Simulation summary

amorphous SiO₂ surface bearing 4.1 OH groups per nm², H2O adsorbed on a full inhibitor layer of (dimethylamino)trimethylsilane (bound by SiMe3(NMe2) + H* → SiC3H9* + C2H7N; 2.8 per nm²), 1.45 nm² periodic slab model
functional: rev-vdW-DF2//r²SCAN+rVV10
remark: r2SCAN+rVV10 missed its lab check on layers' densities and losses; one patch of a glass that a learned potential made; the slab has a lower form
adsorption energy of the intact molecule, negative when bound: -0.48 eV

NH₂/NH-terminated amorphous Si₃N₄ (4.3 NH₂/nm², 4.3 NH/nm²), HfCl4 adsorbed on a full inhibitor layer of HCOOH (bound by HCOOH + NH2* → CHO2* + NH3; 4.3 per nm²), less one molecule per cell,, 1.16 nm² periodic slab model
functional: optB88-vdW//r²SCAN+rVV10
remark: not checked against measurements; one patch of a glass that a learned potential made; the slab has a lower form
adsorption energy of the intact molecule, negative when bound: -1.50 eV

W(110) (clean surface), (cyclopentadienyl)tris(dimethylamido)hafnium adsorbed on a full inhibitor layer of pyrrole (bound by pyrrole → C4H4N* + ½ H2; 4.7 per nm²), less one molecule per cell,, 1.48 nm² periodic slab model
functional: rev-vdW-DF2//r²SCAN+rVV10
remark: not checked against measurements
adsorption energy of the intact molecule, negative when bound: -0.97 eV